DFT results

Q: What does PET-OMAD-S (machine-learned potential) give for hexagonal AuGaO2 (space group P63/mmc)?
A: The bulk modulus B_0 is 167 GPa.

Task: estimate the PET-OMAD-S (machine-learned potential) result for cubic NbMo (space group Pm-3m).
Answer: bulk modulus B_0 201 GPa

Q: What does PET-OMAD-S (machine-learned potential) give for rhombohedral SnTe (space group R3m)?
A: The bulk modulus B_0 is 43 GPa.
In the lab, SnTe (rock-salt, Fm-3m) shows a bulk modulus of 42 GPa.

Task: estimate the PBEsol result for rhombohedral InGaN2 (space group R-3m) (uniaxial strain ε = +3% along [0001]).
Answer: bulk modulus B_0 183 GPa

Q: What does PBEsol give for trigonal HfMoN (space group P3m1)?
A: The bulk modulus B_0 is 239 GPa.

Task: estimate the r²SCAN result for TaGa3 (space group I4/mmm) (on the lattice of TaAl3).
Answer: bulk modulus B_0 138 GPa

Task: estimate the PET-OMAD-S (machine-learned potential) result for NiAs-type PtSn (space group P63/mmc).
Answer: bulk modulus B_0 134 GPa

Task: estimate the PBEsol result for trigonal Ca3Tl2Cd (space group P-3m1).
Answer: bulk modulus B_0 37 GPa

Task: estimate the PET-OMat-S (machine-learned potential) result for ScInN2 (space group P-4m2).
Answer: bulk modulus B_0 126 GPa

Task: estimate the PBEsol result for TaMo2CN2 (space group P3m1).
Answer: bulk modulus B_0 366 GPa

Q: What does rev-vdW-DF2 give for hexagonal SiC (space group P-6m2) (under biaxial strain of -1% in the (0001) plane)?
A: The bulk modulus B_0 is 103 GPa.
Experiment gives unstrained SiC (β (3C), F-43m) a bulk modulus of 225 GPa (298 K, from elastic constants).

Q: What does PBEsol give for rhombohedral CaCN2 (space group R-3m)?
A: The bulk modulus B_0 is 75 GPa.